Computed values

Compound & Space group & Functional & Remark & Energy of mixing ΔE_mix (reference states: InN and InAs, both in space group P63mc) [meV atom⁻¹] \\
\hline
In6As5N & P31m, #157 & PBEsol+D3(BJ) & doubtful: it includes the strain energy of another functional's geometry & 40.83 \\